Simulation summary

formula; symmetry; system; method; result
Co3NiSiGe; Pm, #6; -; DFT-PBE; "a 4.998 Å; unit-cell parameter b 3.754 Å; lattice constant c 7.182 Å; lattice angle β of the conventional cell 90.68 °"
Na2Zn2S3; P2_1/c, #14; -; DFT-PBEsol; "a 6.887 Å; unit-cell parameter b 7.056 Å; lattice constant c 6.917 Å"
ordered GaP0.8As0.2; Cm, #8; Ge-for-Ga substitution (Ge_Ga) (site 2 of 5), sublattice concentration 1/15; DFT-PBEsol; "a 12.85 Å; unit-cell parameter b 3.888 Å; lattice constant c 9.490 Å; mean distance between the dopant and its 4 nearest neighbours 2.394 Å; atomic volume change ΔΩ/Ω0 0.397 %"
RuIrBr6; P-31m; Te substituting for Br, 1 in 18; PBE+D3(BJ); "a 6.436 Å; lattice constant c 5.920 Å; mean distance between the dopant and its 2 nearest neighbours 2.555 Å; atomic volume change ΔΩ/Ω0 -0.451 %"
ordered NiGe0.5Si0.5; Pmm2, #25; -; DFT-PBEsol; "a 3.137 Å; unit-cell parameter b 3.239 Å; lattice constant c 4.751 Å; volumetric mass density 7.502 g cm⁻³; ⟨dNN⟩ 2.341 Å; shortest interatomic distance 2.310 Å"
ThGe₂; Cmmm; Ba at the Th position, with 10% barium; DFT-r2SCAN; "a 4.011 Å; unit-cell parameter b 17.20 Å; lattice constant c 4.171 Å; mean distance between the dopant and its 10 nearest neighbours 3.275 Å; atomic volume change ΔΩ/Ω0 2.007 %"
ordered Cd0.5Zn0.5O; Cm, #8; Mn-for-Zn substitution (Mn_Zn), +3% biaxial strain in the (10-10) plane (indexed on the ordered cell), 25% Mn doping; DFT-PBE; "a 5.731 Å; unit-cell parameter b 3.520 Å; lattice constant c 6.119 Å; mean distance between the dopant and its 4 nearest neighbours 2.050 Å; atomic volume change ΔΩ/Ω0 0.384 %"
HfMoC; P3m1, #156; -; DFT-PBE; "a 3.134 Å; lattice constant c 5.005 Å"